{"compound": "BaPtBi", "space_group": "P-6m2, No. 187", "system": "V_Ba^0 defect", "method": "r2SCAN", "total magnetic moment difference (cell with one vacancy minus perfect cell) [μ_B]": 0.00}
{"compound": "CsKSi2", "space_group": "P23, No. 195", "system": "V_K^0 defect", "method": "r2SCAN", "total magnetic moment difference (cell with one vacancy minus perfect cell) [μ_B]": 1}
{"compound": "Al32AsP31", "space_group": "P-43m", "system": "neutral Al vacancy", "method": "r2SCAN", "total magnetic moment difference (cell with one vacancy minus perfect cell) [μ_B]": 3}
{"compound": "Ca2SnGe3O9", "space_group": "P-1", "system": "neutral Ge vacancy", "method": "r2SCAN", "total magnetic moment difference (cell with one vacancy minus perfect cell) [μ_B]": 0.00}
{"compound": "NaTl3Ag2Mg2Hg2S10", "space_group": "C222, No. 21", "system": "V_Ag^0 defect", "method": "r2SCAN", "total magnetic moment difference (cell with one vacancy minus perfect cell) [μ_B]": 0.00}
{"compound": "Mg21Ti6O26", "space_group": "Fm-3m, No. 225", "system": "V_Ti^0 defect", "method": "r2SCAN", "total magnetic moment difference (cell with one vacancy minus perfect cell) [μ_B]": 0.00}
{"compound": "CuAu2NbSe4", "space_group": "P-42m", "system": "neutral Cu vacancy", "method": "r2SCAN+rVV10", "total magnetic moment difference (cell with one vacancy minus perfect cell) [μ_B]": 0.00}
{"compound": "Bi3PtGe2O11", "space_group": "Pnnn, No. 48", "system": "V_O^0 defect", "method": "r2SCAN", "total magnetic moment difference (cell with one vacancy minus perfect cell) [μ_B]": 0.00}
{"compound": "βII-lithium orthovanadate", "system": "Vac_O^0 defect", "method": "r2SCAN+rVV10", "total magnetic moment difference (cell with one vacancy minus perfect cell) [μ_B]": 0.00}
{"compound": "B2TeO6", "space_group": "R-3, No. 148", "system": "V_O^0 defect", "method": "r2SCAN", "total magnetic moment difference (cell with one vacancy minus perfect cell) [μ_B]": 0.00}
{"compound": "Rb2ZrSb2Te6", "space_group": "C2/m, No. 12", "system": "V_Sb^0 defect", "method": "r2SCAN+rVV10", "total magnetic moment difference (cell with one vacancy minus perfect cell) [μ_B]": 0.00}
{"compound": "Ca4SiTe2", "space_group": "Cc, No. 9", "system": "V_Te^0 defect", "method": "r2SCAN", "total magnetic moment difference (cell with one vacancy minus perfect cell) [μ_B]": 0.00}
{"compound": "MnTi2N3", "space_group": "P-3m1, No. 164", "system": "V_N^0 defect", "method": "r2SCAN", "total magnetic moment difference (cell with one vacancy minus perfect cell) [μ_B]": 0.37}
{"compound": "CaZrN2", "space_group": "C2/c, No. 15", "system": "V_N^0 defect", "method": "r2SCAN", "total magnetic moment difference (cell with one vacancy minus perfect cell) [μ_B]": 0.00}
{"compound": "MgZn4Al6TiO16", "space_group": "R-3m, No. 166", "system": "V_O^0 defect", "method": "r2SCAN", "total magnetic moment difference (cell with one vacancy minus perfect cell) [μ_B]": 0.00}
{"compound": "Mg3HgTe4", "space_group": "I-42m, No. 121", "system": "V_Te^0 defect", "method": "r2SCAN+rVV10", "total magnetic moment difference (cell with one vacancy minus perfect cell) [μ_B]": 0.00}
{"compound": "NaCaMnV2(PO4)3", "space_group": "C2/c, No. 15", "system": "Vac_Mn^0 defect", "method": "r2SCAN+U", "total magnetic moment difference (cell with one vacancy minus perfect cell) [μ_B]": 3}
{"compound": "Ba2MgZnAs2F2", "space_group": "P-4m2, No. 115", "system": "V_Zn^0 defect", "method": "r2SCAN", "total magnetic moment difference (cell with one vacancy minus perfect cell) [μ_B]": 0.00}
{"compound": "Be3Ta2N4", "space_group": "P63/mmc", "system": "neutral N vacancy", "method": "r2SCAN", "total magnetic moment difference (cell with one vacancy minus perfect cell) [μ_B]": 1}
{"compound": "Li11Mg2Ga5Al6O24", "space_group": "C2/m", "system": "neutral Ga vacancy", "method": "r2SCAN", "total magnetic moment difference (cell with one vacancy minus perfect cell) [μ_B]": 3}
{"compound": "GaAl2Se3", "space_group": "C2/m, No. 12", "system": "V_Se^0 defect", "method": "r2SCAN+D4", "total magnetic moment difference (cell with one vacancy minus perfect cell) [μ_B]": 0.00}
{"compound": "PbB2O4 (lead metaborate)", "space_group": "Pbcn, No. 60", "system": "V_O^0 defect", "method": "r2SCAN", "total magnetic moment difference (cell with one vacancy minus perfect cell) [μ_B]": 0.00}
{"compound": "behierite (tantalum borate)", "system": "V_Ta^0 defect", "method": "r2SCAN", "total magnetic moment difference (cell with one vacancy minus perfect cell) [μ_B]": 1}
{"compound": "MgIn2SiAs4", "space_group": "I-42m, No. 121", "system": "V_Mg^0 defect", "method": "r2SCAN", "total magnetic moment difference (cell with one vacancy minus perfect cell) [μ_B]": 1.56}
{"compound": "RbAlTi3O8", "space_group": "Cm, No. 8", "system": "V_O^0 defect", "method": "r2SCAN", "total magnetic moment difference (cell with one vacancy minus perfect cell) [μ_B]": 2}
{"compound": "Bi3SbTe6", "space_group": "P21/m, No. 11", "system": "V_Bi^0 defect", "method": "r2SCAN+rVV10", "total magnetic moment difference (cell with one vacancy minus perfect cell) [μ_B]": 0.00}
{"compound": "In7GaO12", "space_group": "C2/c, No. 15", "system": "V_O^0 defect", "method": "r2SCAN", "total magnetic moment difference (cell with one vacancy minus perfect cell) [μ_B]": 0.00}
{"compound": "Cd3InSbTe3", "space_group": "R3m, No. 160", "system": "V_Cd^0 defect", "method": "r2SCAN+rVV10", "total magnetic moment difference (cell with one vacancy minus perfect cell) [μ_B]": 0.96}
{"compound": "monoclinic digallium triselenide", "system": "V_Ga^0 defect", "method": "r2SCAN", "total magnetic moment difference (cell with one vacancy minus perfect cell) [μ_B]": 0.95}
{"compound": "L12 MnPt3", "system": "V_Mn^0 defect", "method": "r2SCAN", "total magnetic moment difference (cell with one vacancy minus perfect cell) [μ_B]": -5.17}
{"compound": "LiMg2AlV4O8", "space_group": "I4/mmm, No. 139", "system": "Vac_V^0 defect", "method": "r2SCAN+U", "total magnetic moment difference (cell with one vacancy minus perfect cell) [μ_B]": 2.18}
{"compound": "NaSbTe2", "space_group": "R-3m, No. 166", "system": "V_Sb^0 defect", "method": "r2SCAN+rVV10", "total magnetic moment difference (cell with one vacancy minus perfect cell) [μ_B]": 0.00}